Computed values

[r²SCAN+rVV10] Ta(110) surface: d-band center of surface-layer Ta relative to the Fermi level = 1.23 eV